DFT results

Task: estimate the HSE06 result for Li2PuSbSe4 in P2/m.
Answer: calculated smallest direct band-gap energy Eg,dir 1.39 eV

Q: What does r2SCAN+U+rVV10 give for CsI4LiMn in #11?
A: The calculated smallest direct band-gap energy Eg,dir is 3.46 eV and the calculated band gap with SOC is 3.27 eV.

Task: estimate the HSE06 result for Cs2O9P2V2 in #2.
Answer: calculated smallest direct band-gap energy Eg,dir 3.83 eV

Task: estimate the HSE06 result for RbTlTiO3 in Cmcm.
Answer: calculated smallest direct band-gap energy Eg,dir 4.29 eV, calculated band gap with SOC 4.09 eV and calculated minimum direct band gap with spin-orbit coupling 4.19 eV

Q: What does r2SCAN+rVV10 give for Cl6TlV in #148?
A: The calculated smallest direct band-gap energy Eg,dir is 1.09 eV and the calculated band gap with SOC is 0.93 eV.

Q: What does HSE06 give for O6ScY3 in #148?
A: The calculated smallest direct band-gap energy Eg,dir is 6.22 eV and the calculated band gap with SOC is 6.20 eV.

Task: estimate the HSE06 result for Ag2Bi3NaS6 in #12.
Answer: calculated smallest direct band-gap energy Eg,dir 1.94 eV, calculated band gap with SOC 0.88 eV and calculated minimum direct band gap with spin-orbit coupling 1.50 eV

Q: What does HSE06 give for Cs2F6KTl3 in #12?
A: The calculated smallest direct band-gap energy Eg,dir is 4.61 eV, the calculated band gap with SOC is 4.39 eV and the calculated minimum direct band gap with spin-orbit coupling is 4.41 eV.

Q: What does HSE06 give for Br9Li2Rb3U in #164?
A: The calculated smallest direct band-gap energy Eg,dir is 3.07 eV.

Q: What does HSE06 give for K2CaThS4 in P2/m?
A: The calculated smallest direct band-gap energy Eg,dir is 3.29 eV, the calculated band gap with SOC is 3.24 eV and the calculated minimum direct band gap with spin-orbit coupling is 3.27 eV.

Q: What does HSE06 give for LiTlReBr6 in P-31c?
A: The calculated smallest direct band-gap energy Eg,dir is 2.50 eV.

Q: What does HSE06 give for CsRbSnF4 in I4mm?
A: The calculated smallest direct band-gap energy Eg,dir is 4.77 eV, the calculated band gap with SOC is 4.43 eV and the calculated minimum direct band gap with spin-orbit coupling is 4.72 eV.

Q: What does HSE06 give for K2HgCl4·H2O in #55?
A: The calculated smallest direct band-gap energy Eg,dir is 3.96 eV, the calculated band gap with SOC is 3.93 eV and the calculated minimum direct band gap with spin-orbit coupling is 3.93 eV.

Q: What does HSE06 give for RbPTeO5 in P-1?
A: The calculated smallest direct band-gap energy Eg,dir is 5.41 eV, the calculated band gap with SOC is 5.26 eV and the calculated minimum direct band gap with spin-orbit coupling is 5.35 eV.

Task: estimate the HSE06 result for BaLaNbO6Zn in #1.
Answer: calculated smallest direct band-gap energy Eg,dir 4.88 eV and calculated band gap with SOC 4.84 eV

Q: What does HSE06 give for Cd2H2Mg2O5 in #164?
A: The calculated smallest direct band-gap energy Eg,dir is 2.75 eV and the calculated band gap with SOC is 2.74 eV.

Task: estimate the HSE06 result for Ba2S10Sb4Si in #135.
Answer: calculated smallest direct band-gap energy Eg,dir 2.08 eV, calculated band gap with SOC 2.06 eV and calculated minimum direct band gap with spin-orbit coupling 2.06 eV

Q: What does r2SCAN+U give for Cu2O19Rb2Si8 in #11?
A: The calculated smallest direct band-gap energy Eg,dir is 3.01 eV.

Q: What does HSE06 give for Cs4O5Rb2Zn2 in #12?
A: The calculated smallest direct band-gap energy Eg,dir is 3.16 eV and the calculated band gap with SOC is 3.03 eV.

Q: What does HSE06 give for Li2N4NpPu in #119?
A: The calculated smallest direct band-gap energy Eg,dir is 1.34 eV.

Q: What does HSE06 give for Se4Sn5Te in #79?
A: The calculated smallest direct band-gap energy Eg,dir is 0.57 eV, the calculated band gap with SOC is 0.36 eV and the calculated minimum direct band gap with spin-orbit coupling is 0.38 eV.
As measured, SnSe0.8Te0.2 (alloy, Pnma) has an optical gap of 0.6 eV (298 K, Te content approximately 20%, near solubility limit).

Q: What does HSE06 give for RbLi2(NH2)3 in Cmcm?
A: The calculated smallest direct band-gap energy Eg,dir is 3.51 eV and the calculated band gap with SOC is 3.51 eV.

Task: estimate the HSE06 result for MgIBr in C2/m.
Answer: calculated smallest direct band-gap energy Eg,dir 4.73 eV, calculated band gap with SOC 4.45 eV and calculated minimum direct band gap with spin-orbit coupling 4.45 eV

Task: estimate the HSE06 result for B12ClFr3H12 in #166.
Answer: calculated smallest direct band-gap energy Eg,dir 6.01 eV, calculated band gap with SOC 5.96 eV and calculated minimum direct band gap with spin-orbit coupling 5.96 eV